Computed values

PbO, atomically thin sheet; r²SCAN; E_vac − E_VBM 4.85 eV
Sn2ZrPtS4Se4, atomically thin sheet, uniaxial strain of +3% in the sheet plane, transverse to the shortest primitive vector; GGA-PBEsol; E_vac − E_VBM 5.82 eV
ordered ScSbSe0.5S1.5Te, atomically thin sheet; RPBE (remark: doubtful); E_vac − E_VBM 5.99 eV
BiSbTe3, atomically thin sheet; GGA-PBE; E_vac − E_VBM 5.20 eV